{"formula": "CsNiTc2O8", "sg": "P-1", "xc": "r²SCAN+U", "formation energy [eV per atom]": -1.68}